DFT results

| crystal | space group | functional | electron effective mass [mₑ] |
|---|---|---|---|
| BaF$_4$Pb | P4/mmm, #123 | HSE06 | 0.52 |